Calculated properties

zinc blende ZnSe
functional: r2SCAN + spin-orbit coupling
intrinsic Seebeck coefficient at 900 K: -672 μV/K

rhombohedral Sb, absolute temperature 300 K
functional: r2SCAN+rVV10
50% quantile of the κL-weighted phonon frequency distribution: 48 cm^-1
90% quantile of the κL-weighted phonon frequency distribution: 82 cm^-1

Ta3B2 (space group P4/mbm, #127)
functional: r2SCAN meta-GGA
average linear thermal expansion coefficient at 100 K: 2.3 ppm/°C
average linear thermal expansion coefficient at 200 K: 4.0 ppm/°C
average linear thermal expansion coefficient at 300 K: 5.0 ppm/°C
average linear thermal expansion coefficient at 400 K: 5.5 ppm/°C
average linear thermal expansion coefficient at 500 K: 5.8 ppm/°C
average linear thermal expansion coefficient at 700 K: 6.0 ppm/°C

ordered In0.5Al0.5As (space group R3m, #160), conduction electrons
functional: r2SCAN + spin-orbit coupling
maximum power factor per unit relaxation time (PF/τ) at 300 K: 5.8 ×10¹⁰ W/(m K² s)
maximum power factor per unit relaxation time (PF/τ) at 600 K: 22 ×10¹⁰ W/(m K² s)
maximum power factor per unit relaxation time (PF/τ) at 900 K: 49 ×10¹⁰ W/(m K² s)